Simulation summary

crystal, symmetry, case, functional, result
Fe4Co3Ni, I4/mmm, +2.4% biaxial strain in the (100) plane, r2SCAN meta-GGA, calculated band gap 0.00 eV
La2V2O9, "C2/m, monoclinic", in the unit cell of La2Ta2O9, r²SCAN+rVV10, density of states within about 0.4 eV of the Fermi level 0.106 states/eV per atom
AsSbCl3I3, P3, -, MACE-MPA-0+D3(BJ) (machine-learned potential), formation energy -0.78 eV per atom
PtAsCu6, Fm-3m, -, DFT (PBE), density 10.31 g/cm³; mean distance to the nearest neighbour 2.647 Å; lattice constant a 7.487 Å; mean distance from the As site to its 12 nearest neighbours 2.647 Å